Simulation summary

Compound; Space group; System; Theory; Remark; Cleavage energy Ecl [J m-2]
monoclinic ordered Ge0.5Si0.5P; #8; nanosheet, thickness 1 layer; r2SCAN+D3(BJ)-ATM; doubtful; 0.34
epsilon-indium(II) selenide; -; nanosheet, thickness 1 layer; PET-MAD-S 1.6+D3(BJ) (machine-learned potential); -; 0.30
Sb2Se3; Pnma; sheet, 4 layers; PBE+D3(BJ); -; 0.55
trigonal S1 Se1 Ti1; #156; nanosheet, thickness 1 layer; PBE+D3(BJ); -; 0.53